{"compound": "Ta2WCu", "space_group": "P4/mmm", "system": "(110) surface, 9.2 Å film", "method": "DFT-r2SCAN", "workfunction [eV]": 4.80}
{"compound": "Sr2Na4SeS3", "space_group": "Cm", "method": "PBEsol+D3(BJ)", "conduction-band effective mass [m₀]": 0.26}
{"compound": "PtPd3Bi8", "space_group": "R-3", "system": "Ge substituting for Bi (next to 1 Bi and 3 Pd), 1 in 16", "method": "DFT-PBEsol", "substitution energy [eV]": 0.32}
{"compound": "CaPdCuZn", "space_group": "R3m", "system": "Sr-for-Ca substitution, 1-in-8 replacement", "method": "DFT-HSE06", "electronic density of states near the Fermi level (within about 0.4 eV) [states/eV per atom]": 0.342}
{"compound": "Sr₂IrNiO₆ (100)", "space_group": "I4/m", "system": "slab thickness = 8.2 Å", "method": "DFT-HSE06", "remark": "doubtful: it includes the strain energy of another functional's geometry", "surface energy per unit area [J m⁻²]": 1.43}
{"compound": "GdOCl", "space_group": "P4/nmm", "system": "Br-for-Cl substitution, 1-in-8 replacement", "method": "SOGGA", "remark": "doubtful: it includes the strain energy of another functional's geometry", "substitution energy [eV]": 0.47}
{"compound": "Pb₇SnS₈", "space_group": "P4/mmm", "system": "P-for-S substitution (site 3 of 4), 1-in-16 replacement", "method": "DFT-PBEsol", "calculated electronic gap between occupied and empty levels [eV]": 0.000}
{"compound": "Ti2Nb3CN4", "space_group": "P-6m2", "method": "DFT-HSE06", "electronic density of states near the Fermi level (within about 0.4 eV) [states/eV per atom]": 0.292}
{"compound": "WMo3S4Te4", "space_group": "Cm", "system": "neutral S vacancy (site 2 of 4), 24-atom cell", "method": "mTASK", "calculated electronic gap between occupied and empty levels [eV]": 0.000}
{"compound": "TiCoPdGa", "space_group": "I-4m2", "system": "Ge substituting for Ga, 1 in 8", "method": "HISS", "electronic density of states near the Fermi level (within about 0.4 eV) [states/eV per atom]": 0.306}
{"compound": "KTlCl₄", "space_group": "I4₁/a", "method": "PBEsol+D3(BJ)", "calculated E_gap [eV]": 2.36}
{"compound": "Ti₂Ni₉Sb", "space_group": "P4/mmm", "system": "Pb-for-Sb substitution, 1-in-4 replacement", "method": "rev-vdW-DF2", "remark": "doubtful: it includes the strain energy of another functional's geometry", "substitution energy [eV]": 0.97}
{"compound": "Pt₂In₃", "space_group": "P3̄m1", "system": "Ga-for-Pt substitution, 1-in-12 replacement", "method": "SevenNet-l3i5 (machine-learned potential)", "substitution energy [eV]": 1.50}
{"compound": "RaS₂", "space_group": "C2/c", "method": "DFT-PBEsol", "calculated width of the largest electronic gap close to E_F [eV]": 1.575, "calculated electronic gap between occupied and empty levels [eV]": 1.575}
{"compound": "Ba₂Pt₆GaAs (112̄0)", "space_group": "R3̄m", "system": "slab thickness = 10.0 Å", "method": "BEEF-vdW", "electronic density of states near the Fermi level (within about 0.2 eV) [states/eV per atom]": 0.512}
{"compound": "CsBr₃", "space_group": "Pnma", "method": "r2SCAN+rVV10", "calculated minimum direct energy gap [eV]": 2.505}
{"compound": "Pt₃AuZn₄", "space_group": "P4/mmm", "system": "Ni-for-Pt substitution (site 2 of 2), 1-in-12 replacement", "method": "r2SCAN+rVV10", "remark": "doubtful: it includes the strain energy of another functional's geometry", "substitution energy [eV]": 0.81}
{"compound": "MgNiSi", "space_group": "Pnma", "method": "DFT-PBEsol", "remark": "without LO-TO splitting", "highest phonon wavenumber at q = 0 (without LO–TO splitting) [cm-1]": 386}
{"compound": "MgSn₃O₄", "space_group": "C2/m", "method": "DFT-r2SCAN", "calculated E_gap [eV]": 1.34}
{"compound": "MnPd₁₄Ag", "space_group": "P4/mmm", "system": "neutral Pd monovacancy (site 1 of 5), supercell of 32 atoms", "method": "DFT-r2SCAN", "average outward displacement of the defect's nearest neighbors [Å]": -0.042, "max. displacement of host atoms [Å]": 0.050}
{"compound": "Bi₂Sb₄S₄Te₅", "space_group": "Cm", "system": "2D form, 2 layers thick", "method": "HSE12+SOC", "VBM depth below vacuum [eV]": 5.27}
{"compound": "ZrMo6P4", "space_group": "P-6m2", "method": "AM05", "calculated E_gap [eV]": 0.00}
{"compound": "SbP", "space_group": "P1̄", "system": "2D form, 2 layers thick", "method": "HSE06+D3(BJ)", "calculated E_gap [eV]": 0.00}
{"compound": "Ru₂CoNi₃Al₆", "space_group": "P3m1", "system": "neutral Co monovacancy, supercell of 48 atoms", "method": "r2SCAN+rVV10", "electronic density of states near the Fermi level (within about 0.4 eV) [states/eV per atom]": 0.448}
{"compound": "TaWS4", "space_group": "Pmmn", "system": "sheet, 3 layers", "method": "r2SCAN+D3(BJ)", "electronic density of states near the Fermi level (within about 0.2 eV) [states/eV per atom]": 0.359}
{"compound": "Bi₂O₂Se (001)", "space_group": "C2/c", "system": "slab thickness = 5.7 Å", "method": "MACE-MPA-0 (machine-learned potential)", "surface energy per unit area [J m⁻²]": 0.37}
{"compound": "LaBi₃ (100)", "space_group": "I4/mmm", "system": "slab thickness = 9.4 Å", "method": "DFT-PBEsol", "calculated E_gap [eV]": 0.00}
{"compound": "Au₁₂CuIn₃", "space_group": "P4/mmm", "system": "neutral antisite Cu on the In sublattice (site 1 of 2), vs. pure elements, 32 atoms/cell", "method": "DFT-HSE06", "remark": "doubtful: it includes the strain energy of another functional's geometry", "E_form [eV]": 0.39}
{"compound": "YInSe₂ (112̄0)", "space_group": "R3m", "system": "slab thickness = 4.0 Å", "method": "r2SCAN+SOC", "VBM depth below vacuum [eV]": 5.53}
{"compound": "Pt₆Cu₅Sb (001)", "space_group": "Immm", "system": "slab thickness = 11.9 Å", "method": "DFT-PBEsol", "surface energy per unit area [J m⁻²]": 2.20}
{"compound": "SrCaCo₄Ga₄", "space_group": "F222", "method": "AM05", "remark": "doubtful: it includes the strain energy of another functional's geometry", "E_form [eV/atom]": -0.19}
{"compound": "half-Heusler ZrNiGe", "method": "DFT-r2SCAN", "unit-cell edge length a [Å]": 5.857, "density ρ [g/cm^3]": 7.358, "average nearest-neighbor distance [Å]": 2.536, "closest atom–atom distance [Å]": 2.536}